* Cs$_{2}$Al$_{2}$P$_{2}$S (010) surface in C2/m, d$_{slab}$ = 9.9 Å: HSE06 E$_{surf}$ 0.41 J/m2
* Hf$_{2}$Zr$_{3}$C$_{2}$N$_{3}$ in Cm, point defect $\mathrm{v_{Zr}}^{0}$ (next to 3 C and 3 N), 30-atom cell, chemical potentials of the pure elements: r2SCAN+SOC (remark: doubtful: it includes the strain energy of another functional's geometry) energy of formation 5.37 eV
* Pt3Al in P4/mbm: r2SCAN+rVV10 density of states N(E) averaged over approximately E$_{F}$ ± 0.4 eV 0.514 states/eV per atom
* LaRhGa (10$\bar{1}$0) surface in P$\bar{6}$2m, d$_{slab}$ = 18.4 Å: r2SCAN+SOC work function 2.54 eV